First-principles data

tetragonal P42/nmc Hf0.5Zr0.5O2 with Sc and Ta substituting 3.12% and 3.12% of the cations, respectively, zero external stress, random alloy modelled by one Hf15Zr15ScTaO64 SQS; DFT-LDA (remark: not checked against measurements); smallest of the three pseudocubic lattice parameters: 5.012 Å; b_pc (a_pc ≤ b_pc ≤ c_pc): 5.013 Å; max(a_pc, b_pc, c_pc): 5.106 Å
P21/c ZrO2 with 6.25% of the cations replaced by Sb, charge-balanced by O vacancies at 1.56% site concentration, zero external stress, random alloy modelled by one Zr30Sb2O63 SQS; HSE06 hybrid DFT (remark: not checked against measurements); smallest of the three pseudocubic lattice parameters: 5.163 Å; b_pc (a_pc ≤ b_pc ≤ c_pc): 5.224 Å; max(a_pc, b_pc, c_pc): 5.337 Å
Sc-substituted polar orthorhombic ZrO2 with Sc on 6.25% of cation sites and 1.56% of the O sites vacant to compensate it, polar-phase (001) in-plane lattice, ε_∥ = -2%, this phase in its lowest-energy epitaxial orientation, single quasirandom Zr30Sc2O63 supercell; DFT-LDA (remark: not checked against measurements); smallest of the three pseudocubic lattice parameters: 4.915 Å; b_pc (a_pc ≤ b_pc ≤ c_pc): 5.097 Å; max(a_pc, b_pc, c_pc): 5.228 Å
Sn-doped antipolar orthorhombic Pbca Hf0.5Zr0.5O2 with 6.25% of the cation sites occupied by Sn, zero external stress, random alloy modelled by one Hf15Zr15Sn2O64 SQS; r2SCAN meta-GGA (remark: not checked against measurements); smallest of the three pseudocubic lattice parameters: 5.025 Å; b_pc (a_pc ≤ b_pc ≤ c_pc): 5.079 Å; max(a_pc, b_pc, c_pc): 5.246 Å